Calculated properties

compound & space group & case & functional & remark & result \\
\hline
Al3Ni2 & P-3m1 & D513 structure, in tension along [0001], other stresses relaxed & DFT-r2SCAN & - & Ni-Al bond length (most elongated bond of this type) under a tensile strain of 0% 2.441 Å; Ni-Al bond length (most elongated bond of this type) under a tensile strain of 1% 2.465 Å; Ni-Al bond length (most elongated bond of this type) under a tensile strain of 2.5% 2.504 Å; Ni-Al bond length (most elongated bond of this type) under a tensile strain of 5% 2.568 Å; Ni-Al bond length (most elongated bond of this type) under a tensile strain of 7.5% 2.636 Å; Ni-Al bond length (most elongated bond of this type) under a tensile strain of 10% 2.707 Å \\
monoclinic ZrO2 & - & defect pair of C incorporated on the O sublattice and Ca incorporated on the Zr sublattice (C_O–Ca_Zr), charge -1, at a 3-fold site of O, C1 symmetry, local vibrational mode: the only one, mainly a stretch of O-C & HSE06 at r2SCAN's lattice & its lab check passed, but had no case like this & harmonic vibrational frequency 957 1/cm \\
shorted MIM capacitor with a wurtzite Al0.67Sc0.33N(0001) dielectric and Pt(111) electrodes & - & 8 cation planes thick, ordered alloy with zigzag chains of the rarer cation, fcc Pt strained to fit the film, single domain, with 1/3 F added for each outermost cation at its top interface, polarized away from the top interface, at the interface that the polarization points toward & r2SCAN+rVV10 & not checked against measurements; an interface reacted & interplanar distance from the film's interfacial cation layer to the nearest electrode plane 2.40 Å; vertical buckling in the electrode's terminating layer at the interface 0.12 Å; σ_Bader (electrode half next to the interface) -5.24 e/nm²; average net Bader charge of the outermost N in the film -2.18 e; furthest extent of the film's nitrogen beyond its last cation layer towards the electrode -0.44 Å \\
WSi2 & I4/mmm & unsupported 1.14-nm-thick nanosheet with (110) faces, made, 5 atomic layers, with 5.6 H atoms/nm² adsorbed in an ordered layer on the top face & RPBE on rescaled r2SCAN geometries & - & Fermi-level DOS normalized per conductor atom 0.450 states/(eV atom) \\
7-cation-layer free-standing (0001) slab of hexagonal wurtzite AlN (P63mc) & - & 2×2 cell, with 3 × (OH⁻ added on the positive face and H⁺ added on the negative face), doped with 1 Y for Al per 33 Å² cell, dopants in the outermost cation layer at the polarization's positive face & LDA on r2SCAN+rVV10 geometries & the same calculation in r2SCAN+rVV10 missed its lab check; includes a lasting rearrangement of the host & energy of segregation from the film centre (negative if exothermic) -3.305 eV per Y \\
*Ir(CH2CHCH2)3 → *Ir(CH2CHCH2)2(CH2CCH2) + *H on NH*-precovered Ir(211), 7.7 NH* nm⁻² & - & 1.82 nm² cell & rev-vdW-DF2 & - & TS C···H distance (bond cleavage) 1.65 Å; modulus of the imaginary harmonic frequency of the transition structure on a rigid slab 596 1/cm; net QTAIM charge on the adsorbate in the transition state -0.50 e; E_ZPE(TS) − E_ZPE(IS) -0.21 eV \\
pristine monoclinic HfO2(-111) & - & Cl atom (in Cl3Zr; bonded to Zr) of the adsorbed product of the step ZrCl4 → ZrCl3* + Cl*, coverage 0.76 per nm² & r2SCAN on r2SCAN+rVV10 geometries & the product may have lower forms & ground-state q_Bader(Cl) -0.61 e; final-state Bader charge of Cl, including the core-hole charge 0.10 e; change in adsorbate Bader electron population from the ground state to the core-hole state (overestimates electron transfer) 0.24 \\
Te-substituted BAs (F-43m, As-site dopant fraction 6.25%, dopant concentration 2.3×10²¹ cm⁻³) & - & periodic array of neutral dopants, at the undoped r2SCAN lattice, no spin-orbit coupling & DFT-r2SCAN & the same calculation in HSE06 missed its lab check & computed bandgap shift upon doping, measured between the host-like band edges -0.066 eV \\
amorphous In-Ga-Zn oxide (In:Ga:Zn = 2:3:1) & - & Zn atom (bonded to 4 O at 1.87 to 2.11 Å), defect-free, quenched sample 4 & r2SCAN with semicore states & such values missed their lab check; a learned potential made the glass & ⁶⁷Zn NQCC (C_Q) 28.8 MHz \\
S substituting for one Ni atom at a depth of 1.6 Å in Ni/Si-terminated NiSi(010) & - & axes b < a < c & r2SCAN+rVV10 on rescaled rev-vdW-DF2 geometries & the same calculation in rev-vdW-DF2 missed its lab check on pure metals; metastable, as the impurity lies over 1 eV lower away from the site & E_f(S_Ni) referenced to H2S(g) − H2(g) and to FM bulk Ni 2.80 eV; segregation energy relative to the equivalent site 5.0 Å below the surface (negative if this site is favored) -0.75 eV \\
intermediate of the gas-phase ligand exchange Ti(N(CH3)2)2Cl2 + Al(CH3)3 → Ti(N(CH3)2)2(CH3)Cl + Al(CH3)2Cl & - & singlet, with both the old and the new bonds & PW6B95-D3(BJ)//ωB97X-D3(BJ) & not checked against measurements & enthalpy minus the summed enthalpies of the isolated reactants, all at 298 K -33.5 kJ mol⁻¹ \\
layer of atomic O on the Si/Ti-terminated C54-TiSi2(131) surface & - & axes a < b < c, 5.4 O atoms/nm² & rev-vdW-DF2 & this method missed its lab check on pure metals & integral adsorption energy per O atom relative to gaseous H2O − H2, negative if exothermic -1.70 eV \\
MoN & Pnma & He trapped at a vacancy of Mo & DFT-r2SCAN & not checked against measurements & log10 of the vacancy concentration per host atom required to trap 50% of the He at 100 °C -42.1; log10 of the vacancy concentration per host atom required to trap 50% of the He at 400 °C -23.6; log10 of the vacancy concentration per host atom required to trap 50% of the He at 800 °C -15.1 \\
amorphous In-Ga-Zn oxide (In:Ga:Zn = 3:1:1) & - & In atom (with a share of the trapped electrons; neighbours O at 2.14, 2.15, 2.18 and 2.32 Å; nearest metal Ga at 2.59 Å; 2.27 Å from the defect) at an O vacancy holding one H (charge -1; as H on metal; the missing O was bonded to 2 In, 1 Ga and 1 Zn; nearest metals Zn at 2.0 Å, Ga at 2.1 Å, In at 2.3 Å, In at 2.5 Å and In at 3.2 Å) & HSE06 ΔSCF on r2SCAN geometries & not checked against measurements; a learned potential made the glass; it may ionize in a larger cell; metals trap two of the electrons, and in HSE06 such forms are almost never as stable as charge +1; without the cell's charged background, about 0.2 eV higher per unit of positive charge & ΔEB(In 3d) with respect to the pristine-film In average -0.66 eV \\
amorphous In-Ga oxide (In:Ga = 3:1) & - & O atom (of those within 4 Å) whose 1s level changes most at an O vacancy holding one H (charge -1; with two electrons trapped on metals) & r2SCAN ΔSCF & not checked against measurements; a learned potential made the glass; most sites may ionize in a larger cell; some sites aren't minima in HSE06; some sites include a lasting rearrangement of the glass; most sites are probably less stable than at charge +1 & dispersion (1 s.d.) of oxygen 1s core-level shifts among 18 sites 0.42 eV \\
wurtzite AlN & P63mc & defect pair of Sc incorporated on the Al sublattice and H in an interstitial position (Sc_Al–H_i), charge 0, spin 1/2, about Cs symmetry & PBEsol on HSE06 geometries & this charge is never the stable one & sum of Al atomic spin populations 0.09 electrons; sum of H atomic spin populations 0.46 electrons; sum of N atomic spin populations 0.42 electrons; sum of Sc atomic spin populations 0.03 electrons \\
gas-phase oxidative addition Rh(hfac)(CO) + H2O → RhH(hfac)(OH)(CO) & - & hfac: hexafluoroacetylacetonate & ωB97X-D3(BJ) & a species has a lower, rearranged form & O···H distance for the cleaved bond in the product 2.61 Å; O-H Mayer BO (cleaved bond, product) 0.02; length of the newly formed Rh–O bond in the product 1.92 Å; Mayer bond order (MBO) of the newly formed Rh–O bond in the product 1.00; length of the newly formed Rh–H bond in the product 1.50 Å; Mayer bond order (MBO) of the newly formed Rh–H bond in the product 0.97 \\
ZnO (P63mc) at a doping level of 2.6×10²¹ cm⁻³ (6.25% substitution of Zn by Mn) & - & periodic array of neutral dopants, at the undoped r2SCAN lattice, no spin-orbit coupling & TASK on r2SCAN geometries & not checked against measurements; the valence band edge is ill-defined & computed mean in-gap impurity-band position ⟨EIB⟩ − E_VBM (majority spin) 0.65 eV; computed offset from the valence band maximum to the bottom of the majority-spin in-gap dopant band 0.32 eV; computed top of the spin-up (majority) in-gap impurity band, referenced to the valence band top 0.94 eV; electron occupancy of the in-gap impurity band in the majority-spin channel 100 %; Mn-projected weight of the in-gap impurity band (majority spin) 62 %; weight of the majority-spin in-gap impurity band on the neighbors of Mn 27 % \\
Cu3Al & Pmmn & free-standing 0.49 nm diameter [001] nanowire, with the a axis shorter than b, 7 atoms per repeat, as Al2Cu5 & DFT-r2SCAN & this method missed its lab check on elements' work functions; partly reconstructed from the ideal cut; magnetic here, unlike the bulk, perhaps spuriously & work function Φ 4.21 eV \\
clean wurtzite ZnO(10-10) & - & surface Zn atom (bonded to 3 O, and to O of the adsorbate; level with the adsorbate-free surface's top heavy atom; Zn-O 1.93 to 2.07 Å, Zn-adsorbate O 1.94 Å) beside reacted HCOOH (split into CHO2 (on Zn) and H (on O)), coverage 0.75 per nm² & r2SCAN ΔSCF on r2SCAN+rVV10 geometries & its calibration, in a metal, may not carry over; other products may be lower & BE(Zn 2p3/2) relative to E_vac of the surface prior to adsorption (single-line experimental calibration) 1026.75 eV \\
carbon-doped AlAs (F-43m) with a dopant concentration of 6.8×10²⁰ atoms/cm³ (3.12% of the aluminum replaced) & - & periodic array of neutral dopants, at the undoped r2SCAN lattice, no spin-orbit coupling & HSE06 on r2SCAN geometries & not checked against measurements; one dopant per cell can't show mixed charge states & number of itinerant carriers in the host bands per dopant 0.00 \\
porous methylated silica glass (SiCOH) containing two CH3 groups per three Si (modeled by Si27C18O45H54) & - & reaction Si-CH3 + H2S → Si-SH + CH4 of one molecule with one Si-CH3 bond, lowest found in a search over such bonds & PBE0-D3(BJ) on r2SCAN+rVV10 geometries & barely checked against measurements; the glass is a bond-switching model; probably about 0.2 eV too low, to judge by coupled cluster on molecules & ΔE‡ (relative to the separated gas molecule and glass) 2.10 eV \\
single Ir impurity atom in glassy SiOₓ with x = 1.75 & - & Fermi level at mid-gap & DD-PBE0 on r2SCAN geometries & not checked against measurements; the glass is a bond-switching model; no lower charge was tried & energetically favored charge state 0.00 e \\
the aqueous cleavage of the Si-F bond of Si(OH)3-F by water & - & 1 further explicit water, in pure water, associative path & ωB97M-V/C-PCM//B3LYP-D4 & this method missed its lab check & effective activation Gibbs energy at 25 °C (maximum rise above the lowest preceding minimum, reactants included) 102.7 kJ mol⁻¹; common logarithm of the transition-state theory (TST) rate per bond per second in pure water at 25 °C -5.2 \\
In-Zn-O in the amorphous phase (In:Zn at. ratio 2:1) & - & O atom (bonded to 3 In; 1.61 Å from the defect) at interstitial H (charge +1; as a hydroxyl; nearest metals In at 2.6 Å, In at 2.7 Å, In at 2.8 Å, In at 2.9 Å and In at 3.0 Å) & DFT-r2SCAN & not checked against measurements; a learned potential made the glass; without the cell's charged background, about 0.2 eV higher per unit of positive charge; with the core hole its sign may differ & initial-state O 1s core-level binding energy shift relative to the O average in the defect-free film -0.06 eV; change in the atom's initial-state O 1s binding energy on introducing the defect 0.17 eV \\
subsurface interstitial F under the Si-terminated Mo3Si(110) surface & - & the most weakly bound atom of an adsorbed layer of 10.3 F atoms/nm² (7 per cell), with the others left on the surface, most stable site 2.15 to 4.3 Å deep & rev-vdW-DF2 & - & height h of F above the top atoms of the bare surface -3.45 Å; shortest F–Si distance 1.88 Å; shortest F–Mo distance 2.08 Å; distance d_F–F to the nearest neighbouring F of the overlayer 5.38 Å; Bader charge on F -0.91 e \\
hydroxylated α-Al2O3(0001), with 5.1 terminal OH and 5.1 bridging OH per nm² & - & recoil ejection of OH from the surface, kick along the outward normal to the group OH as a whole, which has 1 O-Al bond to the surface and whose O lies 0.61 Å below the highest atom, 1.37 nm² cell at 0 K, one trajectory after a recoil of 6.835 eV & r2SCAN molecular dynamics & - & E_kin,⊥(OH) at t = 6.39 fs 5.13 eV; E_kin,⊥(OH) at t = 14.08 fs 3.13 eV; E_kin,⊥(OH) at t = 23.03 fs 1.82 eV; E_kin,⊥(OH) at t = 36.53 fs 1.07 eV; E_kin,⊥(OH) at t = 51.53 fs 0.72 eV \\
TiN & Fm-3m & vacancy-assisted Be migration, on Ti's site, paired with a vacancy of Ti, rich limits set by the pure elements or spontaneous vacancies, ignoring other compounds & optB86b-vdW on r2SCAN geometries & the same calculation in r2SCAN missed its lab check; diffusion in real samples may be far faster & activation energy of diffusion with equilibrium vacancies, Ti-rich 5.47 eV; activation energy of diffusion with equilibrium vacancies, N-rich 2.96 eV \\
CoCp2 adsorbed on bare GaN(10-10) & - & coverage 1.01 per nm², intact & rev-vdW-DF2//r2SCAN+rVV10 & not checked against measurements; partly dissociated, with a bond stretched by over 18% & adsorption energy (negative if bound) -1.30 eV \\
gaseous CoCp(C2Me2)⁺ & - & quartet, cation of: (2-butyne)(cyclopentadienyl)cobalt & ωB97M-V//ωB97X-D3(BJ) & the doublet is spin-contaminated, so the true gap may differ much & ΔE_elec (doublet − quartet) 0.43 eV \\
HfO2:Tm (Pca2₁, 6.25% cation-site substitution, 1.56% of O sites vacant for charge balance) & - & stress-free, one quasi-random Hf30Tm2O63 cell, uniform polarization reversal with the polar and spacer layers swapping roles & r2SCAN+rVV10 & - & anion switching displacement relative to the cations (mean) 0.543 Å; Z* of an anion averaged over its travel -1.94 e \\
amorphous In-Zn oxide (In:Zn = 1:1) & - & O atom (bonded to 2 In and 1 Zn; to 3 In and 1 Zn without the defect; 3.25 Å from the defect) at an O vacancy with one H 2.3 Å away (charge -1; as H on metal; the missing O was bonded to 1 In and 3 Zn; the metals nearest to the vacant site are In at 1.9 Å, Zn at 2.0 Å, Zn at 2.2 Å, Zn at 2.2 Å and In at 3.0 Å) & LAK on r2SCAN geometries & such values missed their lab check; a learned potential made the glass; it may ionize in a larger cell; metals trap two of the electrons, and in HSE06 such forms are almost never as stable as charge +1 & oxygen-17 quadrupolar coupling C_Q 3.88 MHz \\